Calculated properties

## Si_3≡C• defect near the interface of SiO$_{2}$ on the polar faces of 4H-SiC, 0.8 Å into the 4H-SiC from interface 2, the C face, (000-1), of 4H-SiC against SiO2, total charge 0, reaction: C• + H2 → C-H + H
HSE06 hybrid DFT results
remark: one path at one site in one model; this method missed its lab check
reaction energy referenced to isolated reactants, with the products fully separated: 0.19 eV

## undercoordinated As with one dangling bond, two bonds to Ga and one to Al near the interface of Al$_{2}$O$_{3}$-capped, As-terminated GaAs(001), 1.0 Å into the GaAs from interface 2, the lower As-terminated (001) face of GaAs against Al2O3, total charge 0, reaction: As-H + HF → As-F + H2
HISS results
remark: one path at one site in one model; an end point may not be fully relaxed; not checked against measurements
reaction energy referenced to isolated reactants, with the products fully separated: -0.30 eV

## near-interface N dangling bond with two Si back bonds for Si$_{3}$N$_{4}$ on polar-oriented Al$_{0.25}$Ga$_{0.75}$N, 1.8 Å into the amorphous Si3N4 from interface 2, the N face, (000-1), of Al0.25Ga0.75N against Si3N4, total charge 0, reaction: N• + H2 → N-H + H
r2SCAN+rVV10 results
remark: one path at one site in one model; not checked against measurements
reaction energy referenced to isolated reactants, with the products fully separated: -0.04 eV

## an As dangling bond (backed by one As, one Ga and one In) near the interface of Al2O3 on As-terminated In0.5Ga0.5As(001), 1.4 Å into the In0.5Ga0.5As from interface 2, the lower As-terminated (001) face of In0.5Ga0.5As against Al2O3, total charge 0, reaction: As• + HF → As-F + H
LC-ωPBE results
remark: one path at one site in one model; the dangling bond's spin starts on another atom; not checked against measurements
reaction energy referenced to isolated reactants, with the products fully separated: 1.87 eV

## SiO2 on Si(001) (model 4), Si dangling bond (backed by three Si, a centre of the Pb family) near the interface, 1.3 Å into the Si from interface 1, total charge 0, reaction: Si• + H2 → Si-H + H
LC-ωPBE results
remark: one path at one site in one model; the same calculation in HSE06 missed its lab check
reaction energy referenced to isolated reactants, with the products fully separated: 1.00 eV

## unsaturated bond on a Ge atom bonded to three other Ge atoms, close to the interface of GeO$_{2}$ on Ge(001), 1.5 Å into the Ge from interface 2, total charge 0, reaction: Ge• + HF → Ge-F + H
HSE06 hybrid DFT results
remark: one path at one site in one model; not checked against measurements
reaction energy referenced to isolated reactants, with the products fully separated: 1.83 eV

## unsaturated bond on a Si atom bonded to three other Si atoms, close to the interface of Si$_{2}$N$_{2}$O on Si(001), 1.0 Å into the Si from interface 2, total charge 0, reaction: Si• + HF → Si-F + H
HISS results
remark: one path at one site in one model; an end point may not be fully relaxed; not checked against measurements
reaction energy referenced to isolated reactants, with the products fully separated: 0.48 eV

## near-interface Ge dangling bond with two Si and one Ge back-bonds at SiO$_{2}$ on strain-relaxed Si$_{0.5}$Ge$_{0.5}$(001), 0.9 Å into the Si0.5Ge0.5 from interface 1, total charge 0, reaction: Ge• + HCl → Ge-Cl + H
HISS results
remark: one path at one site in one model; an end point may not be fully relaxed; not checked against measurements
reaction energy referenced to isolated reactants, with the products fully separated: 1.08 eV